According to PBEsol, InO₃Sc (P6₃/mmc) (at 4.5 GPa) has a theoretical bandgap of 2.16 eV.